[r2SCAN-D4//ωB97X-D3(BJ)] gas-phase negative ion formation via e⁻ + SiHFClI → SiHFI + Cl⁻ (remark: not checked against measurements): thermochemical threshold energy at 0 K = 1.06 eV
[hybrid DFT (HSE06)] O interstitial in amorphous In-Ga-Zn-O (In:Ga:Zn = 3:2:1), at a site where it rests at charge 0 as a peroxide ion, with O bonded to Ga at 1.89 Å, Ga at 2.06 Å, and O bonded to Ga at 2.08 Å, In at 2.15 Å, In at 2.34 Å (remark: a learned potential made the glass; not checked against measurements, and a related check on crystals missed; a single hole may be bound too weakly; one site in one model): transition level below conduction band (0/-1) = 0.43 eV, transition level below conduction band (-1/-2) = 0.87 eV, transition level above valence band (0/-1) = 2.11 eV, transition level above valence band (-1/-2) = 1.66 eV